{"formula": "tetragonal Hf₄FeBi₂", "sg": "I4/mcm, tetragonal", "xc": "r2SCAN", "electrons per atom (filled shells, Bi 6p)": 3.6, "band centre from the Fermi level (filled shells, Bi 6p) [eV]": -3.15}
{"formula": "PdCu2Ga8", "sg": "C2/m", "xc": "r2SCAN", "electrons per atom (filled shells, Pd 4d)": 9.2, "band centre from the Fermi level (filled shells, Pd 4d) [eV]": -4.03, "electrons per atom (filled shells, Cu 3d)": 9.7, "band centre from the Fermi level (filled shells, Cu 3d) [eV]": -3.83, "electrons per atom (filled shells, Ga 4s)": 1.2, "band centre from the Fermi level (filled shells, Ga 4s) [eV]": -6.11}
{"formula": "rhombohedral SmMo₆Se₈", "sg": "R3̄, rhombohedral", "xc": "r2SCAN", "electrons per atom (filled shells, Sm 5d)": 1.8, "electrons per atom (filled shells, Mo 4d)": 5.2, "band centre from the Fermi level (filled shells, Mo 4d) [eV]": -2.46, "electrons per atom (filled shells, Se 4p)": 4.4, "band centre from the Fermi level (filled shells, Se 4p) [eV]": -3.56}
{"formula": "orthorhombic magnesium dititanate (MgTi₂O₅)", "sg": "Cmc2₁, orthorhombic", "xc": "r2SCAN", "electrons per atom (filled shells, Ti 3d)": 1.9, "band centre from the valence band top (filled shells, Ti 3d) [eV]": -2.99, "electrons per atom (filled shells, O 2p)": 5.0, "band centre from the valence band top (filled shells, O 2p) [eV]": -2.09}